With collision theory for hard spheres 5 Å across, we obtain for the gas-phase oxidative addition RhCl(PF3) + PH3 → RhH(PH2)Cl(PF3) (remark: not checked against measurements; no saddle was found, and the real rate may be far lower; needs a change of spin, so may be far slower; another path, which needs no crossing of spins, may set the rate; may be far slower at low pressure) a log10 of an upper bound on the rate constant in cm³ molecule⁻¹ s⁻¹ (100 °C, singlet path, high-pressure limit) of -9.4, a log10 of an upper bound on the rate constant in cm³ molecule⁻¹ s⁻¹ (200 °C, singlet path, high-pressure limit) of -9.3, a log10 of an upper bound on the rate constant in cm³ molecule⁻¹ s⁻¹ (300 °C, singlet path, high-pressure limit) of -9.3 and a log10 of an upper bound on the rate constant in cm³ molecule⁻¹ s⁻¹ (400 °C, singlet path, high-pressure limit) of -9.3.
Calculations on the exchange reaction HfCl4(g) + Ga(CH3)3(g) → Hf(CH3)Cl3(g) + Ga(CH3)2Cl(g) with collision-limit rate theory on CCSD(T)//ωB97X-D3(BJ) (remark: not checked against measurements; no saddle was found, and the real rate may be far lower) yield a log10 of an upper bound on the rate constant in cm³ molecule⁻¹ s⁻¹ (100 °C, high-pressure limit) of -14.1, a log10 of an upper bound on the rate constant in cm³ molecule⁻¹ s⁻¹ (200 °C, high-pressure limit) of -12.8, a log10 of an upper bound on the rate constant in cm³ molecule⁻¹ s⁻¹ (300 °C, high-pressure limit) of -12.0 and a log10 of an upper bound on the rate constant in cm³ molecule⁻¹ s⁻¹ (400 °C, high-pressure limit) of -11.4.
Calculations on the gas-phase oxidative addition Rh(EtCp)(CO) + GeH4 → RhH(EtCp)(GeH3)(CO) with collision theory for hard spheres 5 Å across (remark: not checked against measurements; no saddle was found, and the real rate may be far lower; may be far slower at low pressure) yield a log10 of an upper bound on the rate constant in cm³ molecule⁻¹ s⁻¹ (100 °C, high-pressure limit) of -9.5, a log10 of an upper bound on the rate constant in cm³ molecule⁻¹ s⁻¹ (200 °C, high-pressure limit) of -9.5, a log10 of an upper bound on the rate constant in cm³ molecule⁻¹ s⁻¹ (300 °C, high-pressure limit) of -9.4 and a log10 of an upper bound on the rate constant in cm³ molecule⁻¹ s⁻¹ (400 °C, high-pressure limit) of -9.4.
Calculations on the gas-phase insertion Al(CH3CH(CH3)O)(CH3)2 + SiHCl → Al(CH3CH(CH3)O)(SiHClCH3)(CH3) with collision theory for hard spheres 5 Å across (remark: not checked against measurements; no saddle was found, and the real rate may be far lower; may be far slower at low pressure) yield a log10 of an upper bound on the rate constant in cm³ molecule⁻¹ s⁻¹ (100 °C, high-pressure limit) of -9.5, a log10 of an upper bound on the rate constant in cm³ molecule⁻¹ s⁻¹ (200 °C, high-pressure limit) of -9.4, a log10 of an upper bound on the rate constant in cm³ molecule⁻¹ s⁻¹ (300 °C, high-pressure limit) of -9.4 and a log10 of an upper bound on the rate constant in cm³ molecule⁻¹ s⁻¹ (400 °C, high-pressure limit) of -9.3.
Calculations on the gas-phase formation of Al(CH3CH2O)Cl2 and HCl from AlCl3 and CH3CH2OH by protonolysis with collision-limit rate theory on PBE0-D3(BJ)//ωB97X-D3(BJ) (remark: the same calculation in ωB97M-V missed its lab check on rates; no saddle was found, and the real rate may be far lower; the pair may be trapped as a complex) yield a log10 of an upper bound on the rate constant in cm³ molecule⁻¹ s⁻¹ (100 °C, high-pressure limit) of -12.2, a log10 of an upper bound on the rate constant in cm³ molecule⁻¹ s⁻¹ (200 °C, high-pressure limit) of -11.8, a log10 of an upper bound on the rate constant in cm³ molecule⁻¹ s⁻¹ (300 °C, high-pressure limit) of -11.4 and a log10 of an upper bound on the rate constant in cm³ molecule⁻¹ s⁻¹ (400 °C, high-pressure limit) of -11.2.
Calculations on the gas-phase formation of HfH4 and HF from HfH3F and H2 by protonolysis with collision-limit rate theory on ωB97M-V//ωB97X-D3(BJ) (remark: this method missed its lab check on rates; no saddle was found, and the real rate may be far lower) yield a log10 of an upper bound on the rate constant in cm³ molecule⁻¹ s⁻¹ (100 °C, high-pressure limit) of -42.7, a log10 of an upper bound on the rate constant in cm³ molecule⁻¹ s⁻¹ (200 °C, high-pressure limit) of -35.5, a log10 of an upper bound on the rate constant in cm³ molecule⁻¹ s⁻¹ (300 °C, high-pressure limit) of -30.8 and a log10 of an upper bound on the rate constant in cm³ molecule⁻¹ s⁻¹ (400 °C, high-pressure limit) of -27.5.
Calculations on the exchange reaction RuH2(O)F2(g) + AlH3(g) → RuH3(O)F(g) + AlH2F(g) with collision theory for hard spheres 5 Å across (remark: not checked against measurements; no saddle was found, and the real rate may be far lower; the pair may lose H2 instead; one step's saddle wasn't found in DFT) yield a log10 of an upper bound on the rate constant in cm³ molecule⁻¹ s⁻¹ (100 °C, high-pressure limit) of -9.4, a log10 of an upper bound on the rate constant in cm³ molecule⁻¹ s⁻¹ (200 °C, high-pressure limit) of -9.3, a log10 of an upper bound on the rate constant in cm³ molecule⁻¹ s⁻¹ (300 °C, high-pressure limit) of -9.3 and a log10 of an upper bound on the rate constant in cm³ molecule⁻¹ s⁻¹ (400 °C, high-pressure limit) of -9.2.
With collision-limit rate theory on PW6B95-D3(BJ)//ωB97X-D3(BJ), we obtain for the gas-phase formation of Mo(OH)4 and HCl from Mo(OH)3Cl and H2O by protonolysis (remark: the same calculation in ωB97M-V missed its lab check on rates; no saddle was found, and the real rate may be far lower) a log10 of an upper bound on the rate constant in cm³ molecule⁻¹ s⁻¹ (100 °C, high-pressure limit) of -19.1, a log10 of an upper bound on the rate constant in cm³ molecule⁻¹ s⁻¹ (200 °C, high-pressure limit) of -16.8, a log10 of an upper bound on the rate constant in cm³ molecule⁻¹ s⁻¹ (300 °C, high-pressure limit) of -15.4 and a log10 of an upper bound on the rate constant in cm³ molecule⁻¹ s⁻¹ (400 °C, high-pressure limit) of -14.3.
With collision-limit rate theory on r²SCAN-D4//ωB97X-D3(BJ), we obtain for the exchange reaction Hf(CH3)2Cl2(g) + Al(CH3)3(g) → Hf(CH3)3Cl(g) + Al(CH3)2Cl(g) (remark: not checked against measurements; no saddle was found, and the real rate may be far lower; a second search found a slower path, over a saddle) a log10 of an upper bound on the rate constant in cm³ molecule⁻¹ s⁻¹ (100 °C, high-pressure limit) of -13.6, a log10 of an upper bound on the rate constant in cm³ molecule⁻¹ s⁻¹ (200 °C, high-pressure limit) of -12.5, a log10 of an upper bound on the rate constant in cm³ molecule⁻¹ s⁻¹ (300 °C, high-pressure limit) of -11.8 and a log10 of an upper bound on the rate constant in cm³ molecule⁻¹ s⁻¹ (400 °C, high-pressure limit) of -11.3.
With collision theory for hard spheres 5 Å across, we obtain for the gas-phase oxidative addition Rh(EtCp)(CO) + H2S → RhH(EtCp)(SH)(CO) (remark: not checked against measurements; no saddle was found, and the real rate may be far lower; may be far slower at low pressure) a log10 of an upper bound on the rate constant in cm³ molecule⁻¹ s⁻¹ (100 °C, high-pressure limit) of -9.4, a log10 of an upper bound on the rate constant in cm³ molecule⁻¹ s⁻¹ (200 °C, high-pressure limit) of -9.3, a log10 of an upper bound on the rate constant in cm³ molecule⁻¹ s⁻¹ (300 °C, high-pressure limit) of -9.3 and a log10 of an upper bound on the rate constant in cm³ molecule⁻¹ s⁻¹ (400 °C, high-pressure limit) of -9.3.
Calculations on the protolysis reaction IrCl3(g) + CH3CH(CH3)OH(g) → Ir(CH3CH(CH3)O)Cl2(g) + HCl(g) with collision-limit rate theory on PBE0-D3(BJ)//ωB97X-D3(BJ) (remark: the same calculation in ωB97M-V missed its lab check on rates; no saddle was found, and the real rate may be far lower; needs a change of spin, so may be far slower; the pair may be trapped as a complex; strong spin-orbit coupling is left out) yield a log10 of an upper bound on the rate constant in cm³ molecule⁻¹ s⁻¹ (100 °C, singlet path, high-pressure limit) of -14.6, a log10 of an upper bound on the rate constant in cm³ molecule⁻¹ s⁻¹ (200 °C, singlet path, high-pressure limit) of -14.1, a log10 of an upper bound on the rate constant in cm³ molecule⁻¹ s⁻¹ (300 °C, singlet path, high-pressure limit) of -13.7 and a log10 of an upper bound on the rate constant in cm³ molecule⁻¹ s⁻¹ (400 °C, singlet path, high-pressure limit) of -13.5.
With collision-limit rate theory on CCSD(T)//ωB97X-D3(BJ), we obtain for the protolysis reaction ScBr3(g) + CH3CH(CH3)OH(g) → Sc(CH3CH(CH3)O)Br2(g) + HBr(g) (remark: the same calculation in ωB97M-V missed its lab check on rates; no saddle was found, and the real rate may be far lower; the pair may be trapped as a complex) a log10 of an upper bound on the rate constant in cm³ molecule⁻¹ s⁻¹ (100 °C, high-pressure limit) of -10.5, a log10 of an upper bound on the rate constant in cm³ molecule⁻¹ s⁻¹ (200 °C, high-pressure limit) of -10.4, a log10 of an upper bound on the rate constant in cm³ molecule⁻¹ s⁻¹ (300 °C, high-pressure limit) of -10.4 and a log10 of an upper bound on the rate constant in cm³ molecule⁻¹ s⁻¹ (400 °C, high-pressure limit) of -10.3.